Computed values

Crystal  Space group  System  Method  Remark  Result
BaYNO(0 1 0)  Pca2_1, no. 29  8.4 Å thick layer  r2SCAN  -  surface energy σ 0.40 J m-2
PtCu2(0 0 1)  I4_1/amd, no. 141  5.6 Å thick layer  PBEsol  -  surface energy σ 2.06 J m-2
spinel ZnGa2O4  Fd-3m  Rh substituting for Zn, 12.5% Rh  HSE06  -  calculated largest eigenvalue gap in the neighborhood of the Fermi level 3.039 eV; calculated highest occupied to lowest unoccupied eigenvalue gap 3.039 eV; total magnetic moment per cell 3 μ_B; maximum local spin moment 2.082 μ_B
Zr3Pd5  P4/mmm  (110) surface, 7.3 Å film  HSE06  -  vacuum work function 3.96 eV
ZrP2O6F2  -  V_F^0 center in a sheet, calculated in a cell of 33 atoms  HISS  doubtful  electron affinity χ 3.70 eV
TiNb4WC4  P-1  -  r2SCAN+SOC  -  near-Fermi-level density of states (DOS, window half-width ≈ 0.4 eV) 0.387 states/eV per atom
Ba2CoPtO6  I4/mmm, no. 139  -  PBEsol  not the ground state  lattice parameter a 5.624 Å; c-axis length 7.969 Å
ScInGaN3  Cm, no. 8  Sc_Ga^0 center (site 1 of 2), calculated in a cell of 36 atoms  r2SCAN  -  average outward displacement of the defect's nearest neighbors 0.107 Å; largest displacement of a host atom 0.138 Å
CoPtAl2  P21  -  LDA  -  near-Fermi-level density of states (DOS, window half-width ≈ 0.4 eV) 0.719 states/eV per atom; maximum local spin moment 0.000 μ_B
Nb2V3Fe  R-3m, no. 166  Co_Fe center, site fraction 1/4  PBEsol  -  energy of substitution 0.19 eV
WIrRhAl  I4/mmm, no. 139  -  PBEsol  -  near-Fermi-level density of states (DOS, window half-width ≈ 0.4 eV) 0.326 states/eV per atom; isotropic shear modulus μ (Hill approximation) 165.7 GPa; isotropic Young's modulus in the Voigt–Reuss–Hill (VRH) scheme 415.4 GPa; largest normal-mode wavenumber at the simulation cell's Brillouin-zone center 373.4 1/cm; excess enthalpy over a mechanical mixture of P4/mmm WRh2Al and P4/mmm WIr2Al -7.924 meV/atom; isotropic Poisson ratio (VRH) 0.254
Ca4CuSe5  Immm, no. 71  -  r2SCAN  -  average volume per atom 24.5 Å^3/atom